Computed values

Task: estimate the r2SCAN meta-GGA result for a neutral Ge vacancy in PbGeO3 in R-3 (Ge-rich).
Answer: E_f 8.75 eV

Task: estimate the r2SCAN meta-GGA result for a v_Sn[0] center in Er1 Pt1 Sn1 in No. 189 (Sn-rich).
Answer: E_f 2.32 eV

Task: estimate the r2SCAN+rVV10 result for a v_I[0] center in Au1 Cl1 Cs1 I2 in No. 139 (I-rich).
Answer: E_f 1.14 eV

Q: What does r2SCAN meta-GGA give for a v_Cu[0] center in Au4 Cu3 Mg1 in No. 139 (Cu-rich)?
A: The E_f is 0.37 eV.

Task: estimate the r2SCAN meta-GGA result for a v_Ta[0] center in C5 Nb2 Ta4 in No. 12 (Ta-rich).
Answer: E_f 3.63 eV

Task: estimate the r2SCAN+U result for a v_O[0] center in Mn1 O6 Pb2 Te1 in No. 12 (O-rich).
Answer: E_f 2.81 eV

Task: estimate the r2SCAN meta-GGA result for a v_Se[0] center in Au6 Se5 Tl4 in No. 157 (Se-rich).
Answer: E_f 1.40 eV

Task: estimate the r2SCAN+rVV10 result for a v_Te[0] center in As1 Bi3 Te2 in No. 15 (Te-rich).
Answer: E_f -0.32 eV